Simulation summary

GaN (wurtzite), Zn content 4.17% and Hf content 4.17% of cation sites, stress-free, single Ga₄₄Zn₂Hf₂N₄₈ special quasirandom structure, collective polarization reversal through the hexagonal-BN-like intermediate
functional: r2SCAN+rVV10
mean anion shift relative to the cation sublattice: 1.270 Å
effective charge per anion over the polarisation reversal path: -2.97 e

polar orthorhombic (Pca21) ZrO2 with Y on 12.5% of the cation sites and compensating vacancies on 3.12% of the O sites, with the dopants filling adjacent cation planes in turn, normal to the polar phase's a axis, stress-free, Zr28Y4O62 cell, uniform polarization reversal with the polar and spacer layers swapping roles
functional: r2SCAN+rVV10
remark: the polar phase is strongly distorted
mean anion shift relative to the cation sublattice: 0.435 Å
effective charge per anion over the polarisation reversal path: -1.98 e

AlN (wurtzite), Mg content 16.7% and Ta content 8.33% of cation sites, (0001) film, -2% biaxial strain, Al₃₆Mg₈Ta₄N₄₈ SQS cell, homogeneous polarization switching via the h-BN-like structure
functional: r2SCAN+rVV10
mean anion shift relative to the cation sublattice: 1.247 Å
effective charge per anion over the polarisation reversal path: -2.95 e

polar orthorhombic (Pca21) HfO2 with Lu on 6.25% of the cation sites and compensating vacancies on 1.56% of the O sites, stress-free, one quasi-random Hf30Lu2O63 cell, uniform polarization reversal with oxygen crossing the cation planes, through Pbcm
functional: r2SCAN+rVV10
mean anion shift relative to the cation sublattice: 0.701 Å
effective charge per anion over the polarisation reversal path: -2.03 e